[r²SCAN] PdGe2O6 (Pnnm): LTC in the direction of easiest heat flow at room temperature from the phonon Boltzmann equation at the r2SCAN level = 31.95 W/(m K)